crystal  space group  theory  result
C₂₀H₁₂N₄S₂Se₂  P2₁/c  r²SCAN+rVV10  principal component of the electric field gradient at the selenium site 46.3 ×10²¹ V/m²; selenium electric field gradient (EFG) asymmetry parameter 0.61; principal component of the electric field gradient at the sulfur site 16.4 ×10²¹ V/m²; sulfur electric field gradient (EFG) asymmetry parameter 0.60; unsigned quadrupole coupling constant (QCC) of S 27.5 MHz; S NQR frequency ν_NQR (highest line) 14.5 MHz
double perovskite Ca₂FeOsO₆  P2₁/c  r²SCAN+U  principal component of the electric field gradient at the calcium site -2.19 ×10²¹ V/m²; calcium electric field gradient (EFG) asymmetry parameter 0.15; unsigned quadrupole coupling constant (QCC) of Ca 2.16 MHz; Ca NQR frequency ν_NQR (highest line) 0.461 MHz; principal component of the electric field gradient at the iron site -0.96 ×10²¹ V/m²; iron electric field gradient (EFG) asymmetry parameter 0.29
C₅H₆N₂OS  P2₁/c  r²SCAN+rVV10  principal component of the electric field gradient at the oxygen site -14.2 ×10²¹ V/m²; oxygen electric field gradient (EFG) asymmetry parameter 0.42; unsigned quadrupole coupling constant (QCC) of O 8.77 MHz; O NQR frequency ν_NQR (highest line) 2.55 MHz; principal component of the electric field gradient at the sulfur site 20.7 ×10²¹ V/m²; sulfur electric field gradient (EFG) asymmetry parameter 0.68
ZrTi₅  P-62m  r²SCAN  principal component of the electric field gradient at the zirconium site 5.19 ×10²¹ V/m²; zirconium electric field gradient (EFG) asymmetry parameter 0.00; unsigned quadrupole coupling constant (QCC) of Zr 22.1 MHz; Zr NQR frequency ν_NQR (highest line) 6.63 MHz
La₂Pd₆BSb  R-3m  r²SCAN  principal component of the electric field gradient at the antimony site 2.26 ×10²¹ V/m²; antimony electric field gradient (EFG) asymmetry parameter 0.00; unsigned quadrupole coupling constant (QCC) of Sb 29.7 MHz; Sb NQR frequency ν_NQR (highest line) 8.90 MHz
Ca3PdZn3  C2/m  r²SCAN  principal component of the electric field gradient at the palladium site -3.20 ×10²¹ V/m²; palladium electric field gradient (EFG) asymmetry parameter 0.31; unsigned quadrupole coupling constant (QCC) of Pd 51.0 MHz; Pd NQR frequency ν_NQR (highest line) 15.0 MHz
Al₄V₂O₉  P-3c1  r²SCAN+U  principal component of the electric field gradient at the vanadium site 9.33 ×10²¹ V/m²; vanadium electric field gradient (EFG) asymmetry parameter 0.01; unsigned quadrupole coupling constant (QCC) of V 11.7 MHz; V NQR frequency ν_NQR (highest line) 2.51 MHz
LiSrN  Pnma  r²SCAN  principal component of the electric field gradient at the lithium site 0.41 ×10²¹ V/m²; lithium electric field gradient (EFG) asymmetry parameter 0.08; unsigned quadrupole coupling constant (QCC) of Li 0.399 MHz; Li NQR frequency ν_NQR (highest line) 0.200 MHz; principal component of the electric field gradient at the strontium site -7.95 ×10²¹ V/m²; strontium electric field gradient (EFG) asymmetry parameter 0.39
MgIn(BO₃)₂  R-3  r²SCAN  principal component of the electric field gradient at the oxygen site -4.47 ×10²¹ V/m²; oxygen electric field gradient (EFG) asymmetry parameter 0.81; unsigned quadrupole coupling constant (QCC) of O 2.77 MHz; O NQR frequency ν_NQR (highest line) 0.756 MHz
YMg₂Pd  Cmcm  r²SCAN  principal component of the electric field gradient at the yttrium site 5.69 ×10²¹ V/m²; yttrium electric field gradient (EFG) asymmetry parameter 0.18; principal component of the electric field gradient at the magnesium site -0.86 ×10²¹ V/m²; magnesium electric field gradient (EFG) asymmetry parameter 0.46; unsigned quadrupole coupling constant (QCC) of Mg 4.16 MHz; Mg NQR frequency ν_NQR (highest line) 1.20 MHz
Co₂PtSe₆  C2/m  r²SCAN+rVV10  principal component of the electric field gradient at the cobalt site 1.84 ×10²¹ V/m²; cobalt electric field gradient (EFG) asymmetry parameter 0.38; unsigned quadrupole coupling constant (QCC) of Co 18.6 MHz; Co NQR frequency ν_NQR (highest line) 3.94 MHz
MgAgZnGa2  Cmcm  r²SCAN  principal component of the electric field gradient at the zinc site 1.05 ×10²¹ V/m²; zinc electric field gradient (EFG) asymmetry parameter 0.90; unsigned quadrupole coupling constant (QCC) of Zn 3.09 MHz; Zn NQR frequency ν_NQR (highest line) 0.831 MHz; principal component of the electric field gradient at the gallium site 3.84 ×10²¹ V/m²; gallium electric field gradient (EFG) asymmetry parameter 0.57